Simulation summary

Compound	Space group	Case	Theory	Remark	Result
(0001)-oriented β-Si3N4 with 6.0 NH2 and 6.0 NH surface species per nm²	-	band of the antisymmetric Si-N stretch of N bonded to Hf and three Si (mixed with the skeletal bend at Si bonded to four N; the higher in wavenumber of 2 such; 4 modes per cell) at the reacting site after the step N-Hf(NH2)(NMe2)2* + NH3 → N-Hf(NH2)2(NMe2)* + HNMe2 (earlier: Hf(NMe2)4 binds at N-H and loses NMe2 as HNMe2, then NH3 replaces the grafted group's NMe2 with NH2, releasing HNMe2), cell area 1.5 nm²	GGA-PBEsol	not checked against measurements; another conformer than in r2SCAN+rVV10; the product may have lower forms; rough, from few k-points	infrared band strength per cell, summed over the two in-plane axes 1600 km/mol
S_Si + H near the SiO2/Si(001) interface (model 3)	-	3.7 Å from interface 1 on the Si side	HSE	one site in one model; not checked against measurements	energy required to remove the H atom to a free neutral atom at fixed defect charge +1 2.92 eV; energy required to remove the H atom to a free neutral atom at fixed defect charge 0 2.43 eV; binding energy referenced to a single H atom in vacuum (p-type limit with EF at the Si VBM, positive for exothermic binding) 2.92 eV; binding energy Eb with respect to a free H atom (EF at Si mid-gap, Eb > 0 if bound) 2.92 eV; hydrogen binding energy referenced to the free atom for a Fermi level at the silicon conduction band edge (positive when bound) 2.49 eV
amorphous Ta2O5 surface with OH at an areal density of 4.7 nm⁻²	-	C atom (in C8H20N2OTa; bonded to 3 H and C; C-C 1.53 Å; one of 4 alike) of the adsorbed product of the step O-Ta(NtBu)(NEt2)2* + H2O → O-Ta(NtBu)(NEt2)(OH)* + HNEt2 (earlier: Ta(NtBu)(NEt2)3 binds at O-H and loses NEt2 as HNEt2), surface coverage 0.79 nm⁻²	r2SCAN+rVV10	one small patch, and a learned potential made the glass; the surface is metastable, as it has a lower form; the product may have lower forms	r(C-H) 1.09 angstrom; height along the surface normal, measured from the adsorbate-free slab's topmost heavy atom -0.9 angstrom
an O vacancy with added NH near the interface of SiO2 on Si0.5Ge0.5(001) strained to Si	-	0.3 Å into the Si0.5Ge0.5 from interface 1	TASK	one site in one model; shallow levels aren't counted	charge state stable throughout the band gap of Si0.5Ge0.5 0.00 e
non-crystalline Ga-Zn oxide of metal composition Ga:Zn = 1:5	-	O atom (neighbours Zn at 1.80 Å (which has 3 O), Ga at 1.91 Å (4 O), Zn at 2.08 Å (4 O); 2.21 Å from the defect) at an O vacancy (charge +2; the missing O was bonded to 1 Ga and 3 Zn; nearest metals Ga at 2.0 Å, Zn at 2.1 Å, Zn at 2.6 Å, Zn at 2.7 Å and Ga at 3.2 Å)	r2SCAN with a full core hole	such values missed their lab check; a learned potential made the glass	O K-edge absorption onset shift relative to the same atom without the defect -0.30 eV; change in oxygen K-edge X-ray absorption centroid energy from that of the same atom without the defect 0.19 eV
Ti2CN	I41/amd	calcium diffusion by exchange with a vacancy, ordered-alloy cell, substitutional defect at Ti as a complex with a Ti monovacancy	r²SCAN	not checked against measurements	impurity–vacancy binding energy (positive if attractive) 0.01 eV
SiH2(NHtBu)2 adsorbed on Si(111), with one Cl on each top Si atom	-	non-dissociative adsorption, θ = 0.65 nm⁻²	r2SCAN+rVV10	-	shortest non-bonded adsorbate H to surface Cl distance 2.84 angstrom
non-crystalline In-Zn oxide of metal composition In:Zn = 2:1	-	O atom (bonded to 3 In and 1 Zn; 3.05 Å from the defect) at an O vacancy holding one H (charge -1; as H on metal; the missing O was bonded to 4 In; nearest metals In at 2.0 Å, In at 2.2 Å, In at 2.3 Å, In at 2.6 Å and Zn at 3.5 Å)	r²SCAN	not checked against measurements; a learned potential made the glass; it may ionize in a larger cell; metals trap two of the electrons, and in HSE06 such forms are almost never as stable as charge +1; without the cell's charged background, about 0.2 eV higher per unit of positive charge; with the core hole its sign may differ	initial-state ΔBE(O 1s) vs. the O mean in the defect-free film -0.26 eV; initial-state O 1s core-level binding energy shift relative to the same atom in the defect-free structure -0.08 eV
non-crystalline Ga-Zn oxide of metal composition Ga:Zn = 1:2	-	Ga atom (neighbours O at 1.80, 1.84 and 1.85 Å; H at 1.68 Å; nearest metal Zn at 2.93 Å; 1.68 Å from the defect) at an O vacancy holding one H (charge +1; as H on metal; the missing O was bonded to 1 Ga and 2 Zn; nearest metals Ga at 1.8 Å, Zn at 1.9 Å, Zn at 2.6 Å, Zn at 3.4 Å and Ga at 3.4 Å)	HSE06 ΔSCF on r2SCAN geometries	not checked against measurements; a learned potential made the glass; without the cell's charged background, about 0.2 eV higher per unit of positive charge	XPS chemical shift ΔEb of the Ga 2p level relative to its mean in the defect-free film 0.11 eV
MgCl2(10-14)	-	ligand transfer Cl* + BBr3 → Br* + BClBr2, which hands Br to a top Mg atom (originally bonded to 5 Cl), 1.56 nm² surface cell	r2SCAN+rVV10	-	ZPE contribution to the adsorption energy of the unreacted adsorbed state 0.02 eV; difference in zero-point vibrational energy between the separated products and the separated reactants 0.00 eV
single Ag-for-Mo substitution 1.2 Å deep in the Si-terminated (10-11) slab of hexagonal MoSi2	-	Ag moves off-site on relaxation	BEEF-vdW on rescaled rev-vdW-DF2 geometries	the same calculation in rev-vdW-DF2 missed its lab check on pure metals	substitutional formation energy E_form (Ag supplied by solid silver, Mo removed to solid molybdenum) 2.00 eV; segregation energy relative to the equivalent site 4.6 Å below the surface (negative if this site is favored) -1.66 eV
m-zirconia	-	lead dopant on a zirconium site, N↑ − N↓ equivalent to 1 μB at q = -1 and 0 μB at q = -2	r²SCAN	one charge is never the lowest (negative U); this method missed its lab check	(-/2-) level relative to the valence band maximum 2.22 eV; (-/2-) level's depth below the conduction band minimum 1.93 eV